First-principles data

formula; space group; case; theory; remark; result
pristine (001) facet of m-HfO₂; -; "surface O atom (bonded to 2 Hf; 0.2 Å below the adsorbate-free surface's top heavy atom) beside reacted SiCl4 (split into Cl3Si (on Hf and O) and Cl (on Hf)), adsorption density 0.95 nm⁻²"; r²SCAN on r²SCAN+rVV10 geometries; "the surface is metastable, as it has a lower form; includes a rearrangement of the slab; other products may be lower"; "ground-state q_Bader(O) -1.24 e; Q_Bader of O (final state, incl. core-hole charge) -0.74 e"
hydroxylated wurtzite ZnO(0001), with 5.6 bridging OH per nm²; -; "surface O atom (bonded to H and 2 Zn; 0.2 Å above the adsorbate-free surface's top heavy atom; one of 2 alike) beside the adsorbed product of the step O-H* + AlMe2(OiPr) → O-AlMe(OiPr)* + CH4, coverage 0.92 per nm²"; r²SCAN on r²SCAN+rVV10 geometries; "the slab has an unscreened polarization field; the product may have lower forms"; "ground-state q_Bader(O) -1.27 e; Q_Bader of O (final state, incl. core-hole charge) -0.83 e; max–min spread in initial-state O 1s chemical shifts among like atoms 0.12 eV"
bare hexagonal La2O3(0001); -; "surface O atom (bonded to 3 La, and to C of the adsorbate; 0.4 Å above the adsorbate-free surface's top heavy atom) beside intact adsorbed acetylacetone (enol), coverage 0.83 per nm²"; r²SCAN on r²SCAN+rVV10 geometries; at best metastable, as a reacted form is lower; ground-state q_Bader(O) -1.28 e
α-cristobalite SiO2(101) with 2.4 OSiMe3 and 2.4 OH per nm²; -; "surface O atom (bonded to H and Si, and to Si of the adsorbate; 3.2 Å below the adsorbate-free surface's top heavy atom) beside intact adsorbed SiF2, coverage 0.61 per nm²"; r²SCAN on r²SCAN+rVV10 geometries; "one of several forms of this termination; at best metastable, as a reacted form is lower"; "ground-state q_Bader(O) -1.50 e; Q_Bader of O (final state, incl. core-hole charge) -0.95 e"
HfZrO4; Pc; W on Hf's site next to a vacancy of O, polar orthorhombic phase, Hf and Zr in alternate (001) planes, charge +2, on the O site with 2 Hf at 2.13 to 2.25 Å and 2 Zr at 2.13 to 2.26 Å; r²SCAN; the ground state's spin is unsure; "avg. Bader charge (2 O sites, 2.0 Å from defect center) -1.31 e; QTAIM charge of a single O atom 2.1 Å away from the defect centre -1.31 e; Bader charge on a single O atom at 2.6 Å from the defect centre, the lower of 2 distinct values there -1.27 e; partial charge q from Bader analysis of one O atom 2.6 Å away from the defect center, the higher in signed value of 2 types there -1.18 e; avg. Bader charge (2 Zr sites, 2.7 Å from defect center) 2.58 e; QTAIM charge of a single O atom 2.9 Å away from the defect centre -1.26 e"
amorphous InGaZnO₄ bearing 6.9 OH groups per square nanometer; -; "O atom (in C4H13N2OZr; bonded to H and Zr; accepting an H bond from O) of the adsorbed product of the step O-Zr(NMe2)3* + H2O → O-Zr(NMe2)2(OH)* + HNMe2 (earlier: Zr(NMe2)4 binds at O-H and loses NMe2 as HNMe2), adsorption density 0.86 nm⁻²"; r²SCAN on r²SCAN+rVV10 geometries; "one small patch, and a learned potential made the glass; the surface is metastable, as it has a lower form; the product may have lower forms"; "ground-state q_Bader(O) -1.32 e; Q_Bader of O (final state, incl. core-hole charge) -0.98 e; adsorbate's uptake of Bader electrons in response to core ionisation (overstates the charge transfer) 0.18"
zircon-type hafnium orthosilicate; -; Hf vacancy complexed with a F atom occupying an O lattice site, defect charge of -3; r²SCAN; -; "avg. Bader charge (2 O sites, 3.3 Å from defect center) -1.49 e; QTAIM charge of a single Si atom 3.4 Å away from the defect centre 3.19 e; avg. Bader charge (3 O sites, 3.4 Å from defect center) -1.48 e; QTAIM charge of a single O atom 3.5 Å away from the defect centre -1.49 e"
fluorinated (111)-oriented bixbyite In₂O₃ surface with 3.4 μ-F per nm²; -; "surface O atom (bonded to Mo of the adsorbate; 3.0 Å above the adsorbate-free surface's top heavy atom) beside reacted MoF6 (split into F5MoO (with O from the slab, on In) and F (on In)), adsorption density 0.56 nm⁻²"; r²SCAN on r²SCAN+rVV10 geometries; "other products may be lower; less sure, as electrons probably drifted into a level that the hole pulls down"; Q_Bader of O (final state, incl. core-hole charge) -0.46 e